Crystal & System & Theory & Remark & E/atom above the bulk metal [eV] & Energy released per atom on forming the adsorbed cluster from free gas-phase atoms (positive if exothermic) [eV] \\
\hline
2-atom Mo cluster on α-cristobalite SiO$_{2}$(101) with 4.9 F per 100 Å² & lowest form found, unreacted with the surface & r2SCAN+rVV10 & this method missed its lab check & 4.50 & 1.48 \\
3-atom Ti cluster on CH$_{3}$-terminated Si(111), with one CH$_{3}$ per top-layer Si atom & lowest form found, unreacted with the surface & rev-vdW-DF2 & the same calculation in r2SCAN+rVV10 missed its lab check; rests on an intact structure that is metastable against reacting with the surface & 3.21 & 2.18 \\